TaBiPb2O6 [Amm2] was studied in DFT-PBEsol, where its formation energy equals -1.74 eV atom⁻¹.
Zn2SSe [P3m1] (P3m1 order with 12% unlike pairs) was studied in PBE+D4, where its calculated bandgap energy equals 1.25 eV.
WZr3HfC5 [R3m] (+3% uniaxial strain along [11-20]) was studied in vdW-DF-cx, where its D(E) averaged from about 0.2 eV below to about 0.2 eV above EF equals 0.231 states/eV per atom.
Within DFT-r2SCAN, a 2D sheet of In2SeS (remark: doubtful) is found to have an ionization energy of 6.50 eV.